Simulation summary

Cu [Fm-3m, cubic], Ir_Cu-H_i pair, 108-site cell, d_pair = 3.20 Å, 3 host neighbors in common, CN(H–Cu) = 6
functional: DFT-r2SCAN
change in relaxation volume upon pair formation: -0.1 Å3
maximum host-atom displacement: 0.05 Å
partial charge on iridium from Bader analysis: -0.69 e
nearest Ir–Cu separation: 2.55 Å
off-center displacement of Ir: 0.04 Å
partial charge on hydrogen from Bader analysis: -0.27 e

Rh [Fm-3m, cubic], pair of carbon and nitrogen interstitials, 108-site cell, pair separation 2.88 Å, 2 common host neighbours, C with 6 and N with 6 Rh neighbours
functional: DFT-r2SCAN
change in relaxation volume upon pair formation: -0.1 Å3
maximum host-atom displacement: 0.13 Å
partial charge on carbon from Bader analysis: -0.55 e
nearest C–Rh separation: 1.97 Å
partial charge on nitrogen from Bader analysis: -0.88 e
nearest N–Rh separation: 1.96 Å